DFT results

## gas-phase reaction AuMe(py) → AuMe + pyridine, py: pyridine
ωB97M-V//PBE0-D3(BJ) results
remark: this method missed its lab check
bond dissociation enthalpy at 298 K: 131.2 kJ/mol
Gibbs energy of reaction at 298 K and 1 bar: 88 kJ/mol
Gibbs energy of reaction at 500 K and 1 bar: 57 kJ/mol
Gibbs energy of reaction at 700 K and 1 bar: 26 kJ/mol

## the gas-phase reaction Lu(NH2)3 → Lu(NH2)2 + NH2
ωB97M-V//PBE0-D3(BJ) results
remark: not checked against measurements
bond dissociation enthalpy at 298 K: 408.9 kJ/mol
Gibbs energy of reaction at 298 K and 1 bar: 359 kJ/mol
Gibbs energy of reaction at 500 K and 1 bar: 325 kJ/mol
Gibbs energy of reaction at 700 K and 1 bar: 291 kJ/mol

## gas-phase reaction HfF(OMe)3 → HfF(OMe)2 + OMe
ωB97M(2)//PBE0-D3(BJ) results
remark: not checked against measurements
bond dissociation enthalpy at 298 K: 492.3 kJ/mol

## gas-phase reaction ReCl4 → ReCl3 + Cl
ωB97M-V//PBE0-D3(BJ) results
remark: a ground state's spin is unsure
bond dissociation enthalpy at 298 K: 306.1 kJ/mol
Gibbs energy of reaction at 298 K and 1 bar: 265 kJ/mol
Gibbs energy of reaction at 500 K and 1 bar: 236 kJ/mol
Gibbs energy of reaction at 700 K and 1 bar: 207 kJ/mol